Simulation summary

LiMgScNb6O11 in P3m1, (11-20) surface
functional: r²SCAN
remark: on (11−20), next to Nb
barrier to splitting gaseous CH4 in r2SCAN: 0.27 eV
barrier to splitting adsorbed CH4 in r2SCAN: 0.55 eV
transition-state energy for splitting CH4 in r2SCAN: 0.27 eV
energy of CH4's fragments side by side in r2SCAN: -0.64 eV

La2MgTiO6 (010) surface in P21/c
functional: r²SCAN
remark: on (010), C next to La, H to La and O
barrier to splitting gaseous CH4 in r2SCAN: 0.92 eV
barrier to splitting adsorbed CH4 in r2SCAN: 1.13 eV
transition-state energy for splitting CH4 in r2SCAN: 0.92 eV

Y2Ru2Sn in Immm, (112) surface
functional: r²SCAN
remark: on (112), next to Ru
barrier to splitting gaseous CH4 in r2SCAN: 0.52 eV
barrier to splitting adsorbed CH4 in r2SCAN: 0.74 eV
transition-state energy for splitting CH4 in r2SCAN: 0.52 eV

Ni17B8 (111) surface in Fm-3m
functional: r²SCAN
remark: on (111), next to Ni
barrier to splitting gaseous CH4 in r2SCAN: 0.15 eV
barrier to splitting adsorbed CH4 in r2SCAN: 0.60 eV
transition-state energy for splitting CH4 in r2SCAN: 0.15 eV
energy of CH4's fragments side by side in r2SCAN: 0.00 eV